Simulation summary

Mg2TiSiO6 [R3], at 9 GPa / RPBE / calculated smallest direct gap 3.544 eV